{"formula": "Au4 Ga4 Na1", "sg": "I422, no. 97", "xc": "r2SCAN", "highest zone-centre vibrational wavenumber excluding the longitudinal-optical (LO) shift [cm^-1]": 236, "wavenumber of the softest optical phonon [cm^-1]": 35, "frequency of Na vibrating in phase with its periodic images [cm^-1]": 75}
{"formula": "Fe2 Li1 P2", "sg": "I4/mmm, no. 139", "xc": "r2SCAN", "highest zone-centre vibrational wavenumber excluding the longitudinal-optical (LO) shift [cm^-1]": 411, "wavenumber of the softest optical phonon [cm^-1]": 239, "rms vibrational wavenumber [cm^-1]": 300}